Compound	Space group	System	Method	Remark	Result	experiment
Mo<sub>3</sub>AlGa<sub>2</sub>Sb<sub>3</sub>	Fmm2, no. 42	ε<sub>biax</sub> = -2.4% in the (100) plane	GGA-PBEsol	-	density of states within about 0.2 eV of the Fermi level 0.132 states/eV per atom; energy relative to the unstrained cell 24.84 meV/atom; mean in-plane stress, positive in tension -10.47 GPa	-
Cu<sub>3</sub>C	P6<sub>3</sub>22, no. 182	-	SG4	-	lowest optical phonon at the zone centre (negative if imaginary) 85.41 cm⁻¹	-
Eu<sub>2</sub>Mg<sub>4</sub>AgAu	Amm2, no. 38	-	GGA-PBEsol	-	energy of mixing from EuMg2Au and EuMg2Ag in the Cmcm structure 1.170 meV/atom; Poisson's ratio (Hill average) 0.278; longitudinal speed of sound in a polycrystal 3.513 km/s; transverse speed of sound in a polycrystal 1.949 km/s; elastic Debye temperature 223.7 K	-
CaMg2N2O8	P-3	-	HSE	-	mean electron mass 0.57 electron masses	-
BaSrPb4Te6	C2/m	-2.4% uniaxial strain along [010]	PET-OMAD-S (machine-learned potential)	-	volume 35.2 Å³ per atom	-
In<sub>4</sub>AlP<sub>4</sub>As	Imm2, no. 44	-	r²SCAN	without LO-TO splitting	top optical phonon 407 cm⁻¹	-
Rb2AsCl5	I4mm	at the lattice parameters of Rb2AsBr5	r²SCAN	-	lowest optical phonon at the zone centre (negative if imaginary) 18.72 cm⁻¹; mean electronic relative permittivity 2.518; long-wavelength refractive index (mean over directions) 1.587; birefringence (extraordinary less ordinary index) -0.140	-
Rb<sub>2</sub>ZnF<sub>6</sub>	Fm-3m, no. 225	-	GGA-PBEsol	-	lowest optical phonon at the zone centre (negative if imaginary) 80.41 cm⁻¹	-
SrCu<sub>2</sub>O<sub>2</sub>	I4<sub>1</sub>/amd, no. 141	-1.6% uniaxial strain parallel to [110]	LDA	-	volume 13.6 Å³ per atom	-
InGeSbTe<sub>3</sub>	P3m1, no. 156	-	r²SCAN	-	energy of formation -0.13 eV per atom	-
MoV	Pm-3m, no. 221	-	PET-OMat-S (machine-learned potential)	-	volume 14.5 Å³ per atom	-
rhombohedral FeF3	R-3c	-	PBEsol+DMFT	not the ground state	calculated band gap 5.43 eV	-
ScIn2N3	Immm	-	r2SCANh	-	calculated smallest direct gap 2.379 eV	-
Li<sub>3</sub>CuCl<sub>4</sub>	I-42m, no. 121	-	PET-OMat-S (machine-learned potential)	-	energy of formation -1.62 eV per atom	-
ThCr2Si2-type LaCo<sub>2</sub>P<sub>2</sub>	-	pressurized to 6 GPa	HSE	-	calculated band gap 0.00 eV	LaCo2P2 (I4/mmm) at ambient pressure: band gap = 0 eV (a metal, no gap)
Pt<sub>5</sub>Cu	P4/mmm, no. 123	-	r2SCAN+SOC	-	calculated band gap 0.00 eV	-